DFT results

formula & symmetry & method & result \\
\hline
CsKNaSb & F-43m & HSEsol & ΔE_f -0.5 eV atom⁻¹ \\
Rb2PtTe2 & Immm & r2SCAN meta-GGA & density 5.83 g/cc; energy relative to the most stable decomposition products -50 meV per atom; cohesive energy of the solid 3.31 eV atom⁻¹ \\